DFT results

Within HSE, a Si vacancy near the interface of SiO2 on 4H-SiC(11-20) (5.3 Å into the 4H-SiC from interface 2, at a site bonded to 4 C) (remark: one site in one model; the defect moves or rebonds away from this site) is found to have a net spin moment of the cell at charge 0 of 2 μ_B, a minimum C–C distance across the vacancy (q = 0) of 1.57 Å and a peak single-atom spin from Hirshfeld population analysis, on C, in the 0 charge state of 0.48 μ_B.

Within HSE, an undercoordinated Si atom with three Si neighbours near the interface of an Al-doped HfO₂/SiO₂ stack on Si(001) (0.7 Å deep in Si, interface 1, top SiO₂/Si(001) interface) (remark: one site in one model) is found to have a net spin moment of the cell at charge +1 of 0.00 μ_B, a minimum bond length at the Si atom (Si–Si bond), charge state +1 of 2.276 Å and a Q(Si) from IAO analysis, charge state +1 of 0.22 e.

Within HSE, V_Ga–2H near the a-Al₂O₃/a-InGa₃Zn₂O₈ interface (2.2 Å into the a-InGa₃Zn₂O₈ from interface 1) (remark: one site in one model) is found to have a net spin moment of the cell at charge +3 of 2 μ_B and a peak single-atom spin from Hirshfeld population analysis, on O, in the +3 charge state of 0.96 μ_B.

Within HSE, a Ga vacancy with added 3 H near the interface of amorphous Al2O3 on amorphous InGaZnO4 (0.4 Å into the amorphous InGaZnO4 from interface 1) (remark: one site in one model) is found to have a net spin moment of the cell at charge 0 of 0.00 μ_B.

Within HSE, a near-interface As dangling bond backed by Al, Ga and In (one each) in an Al₂O₃ on As-terminated In₀.₅Ga₀.₅As(001) stack (distance from interface 1 1.1 Å, within In₀.₅Ga₀.₅As, upper (001) face ending in As and adjoining Al₂O₃) (remark: one site in one model) is found to have a net spin moment of the cell at charge +1 of 0.00 μ_B, a shortest bond length of the As atom, to Al, charge state +1 of 2.502 Å and a Q(As) from IAO analysis, charge state +1 of -0.10 e.

V_Ga in free-standing monolayer GaS was studied in HSE (remark: such sites, shapes and spins missed their lab check), where its total magnetic moment (spin only) in charge state +2 equals 1 μ_B, its total magnetic moment (spin only) in charge state +1 equals 0.0 μ_B, its total magnetic moment (spin only) in charge state 0 equals 1 μ_B, its total magnetic moment (spin only) in charge state -1 equals 0.0 μ_B and its total magnetic moment (spin only) in charge state -2 equals 1 μ_B.

Zn_Sn in free-standing monolayer 1T-SnS₂ was studied in HSE (remark: such sites, shapes and spins missed their lab check), where its total magnetic moment (spin only) in charge state 0 equals 0.0 μ_B, its nearest-neighbor Zn–S distance in charge state 0 equals 2.33 Å, its Bader charge on Zn (q = 0) equals 0.98 e, its total magnetic moment (spin only) in charge state -1 equals 1 μ_B, its nearest-neighbor Zn–S distance in charge state -1 equals 2.48 Å and its Bader charge on Zn (q = -1) equals 1.01 e.

Within HSE, O vacancy with added N near the amorphous Al₂O₃/amorphous In₃GaZn₂O₈ interface (2.6 Å into the a-In₃GaZn₂O₈ from interface 1) (remark: one site in one model) is found to have a net spin moment of the cell at charge +1 of 0.00 μ_B, a shortest bond length of the N atom, to O, charge state +1 of 1.486 Å and a Q(N) from IAO analysis, charge state +1 of -0.69 e.

Within HSE, an O vacancy with 2 N in place of 2 O beside it near the interface of amorphous Al2O3 on amorphous InGaZn4O7 (0.1 Å into the amorphous Al2O3 from interface 1) (remark: one site in one model; the defect moves or rebonds away from this site) is found to have a net spin moment of the cell at charge +1 of 1 μ_B and a peak single-atom spin from Hirshfeld population analysis, on N, in the +1 charge state of 0.69 μ_B.

Within HSE, a Si vacancy near the interface of SiO2 on Si(110) (1.0 Å into the Si from interface 1, at a site bonded to 1 O + 3 Si) (remark: one site in one model) is found to have a net spin moment of the cell at charge +1 of 1 μ_B, a shortest O-Si distance across the vacancy in charge state +1 of 1.64 Å and a peak single-atom spin from Hirshfeld population analysis, on Si, in the +1 charge state of 0.54 μ_B.

Within HSE, a Ga dangling bond (backed by three N) with Ge in place of the Ga near the interface of SiO2 on the polar faces of GaN (in the GaN, 0.7 Å away from interface 1 with SiO₂, gallium face (0001)) (remark: one site in one model) is found to have a net spin moment of the cell at charge +2 of 0.00 μ_B, a shortest bond length of the Ge atom, to N, charge state +2 of 1.78 Å and a Q(Ge) from IAO analysis, charge state +2 of 1.35 e.

Within HSE, an N-Ga2Al dangling bond near the polar Al₀.₂₅Ga₀.₇₅N/Si₃N₄ interfaces (in the Al₀.₂₅Ga₀.₇₅N, 1.0 Å away from interface 2 with Si₃N₄, nitrogen face (000-1)) (remark: one site in one model) is found to have a net spin moment of the cell at charge 0 of 1 μ_B, a shortest bond length of the N atom, to Al, charge state 0 of 1.883 Å, a Q(N) from IAO analysis, charge state 0 of -0.66 e and a peak single-atom spin from Hirshfeld population analysis, on N, in the 0 charge state of 0.69 μ_B.